Simulation summary

| Crystal | System | Theory | Remark | Result |
|---|---|---|---|---|
| near-interface O vacancy in Al<sub>2</sub>SiO<sub>5</sub>/GaN(0001) | 3.7 Å into the amorphous Al2SiO5 from interface 2, the N face, (000-1), of GaN against Al2SiO5, at a site bonded to 1 Al + 1 Si | HISS | one site in one model; shallow levels aren't counted; includes a wider rearrangement of the stack; a lower structure may be missing | charge state with minimum formation energy at the GaN VBM 2 e; stable defect charge state at E<sub>F</sub> = E<sub>C</sub> of GaN 0.00 e |
| free-standing (001) slab of polar orthorhombic (Pca21) Hf<sub>0.5</sub>Zr<sub>0.5</sub>O<sub>2</sub> with 3 cation layers | polar axis c, Hf and Zr in alternate planes, 1×2 cell, with 1 × (O²⁻ added on the positive face and O²⁻ taken off on the negative face) per 53 Å² cell | r2SCAN+rVV10 | not checked against measurements; it may have no barrier to the lower form; only metastable | bulk-referenced out-of-plane strain between cation planes 1 and 2 (labeled from the face with positive bound polarization charge) 0.1 %; bulk-referenced out-of-plane strain between cation planes 2 and 3 (labeled from the face with positive bound polarization charge) -1.0 % |